crystal  space group  functional  remark  mixing enthalpy with respect to C2/m K2HgCl4 and C2/m K2HgBr4 [meV per atom]
monoclinic K2HgBrCl3  Cm  HSE06 hybrid DFT  doubtful: it includes the strain energy of another functional's geometry  1.107
monoclinic K2HgBr3Cl  Cm  r2SCAN meta-GGA  doubtful: the cell and its end members may not have kept one structure  3.438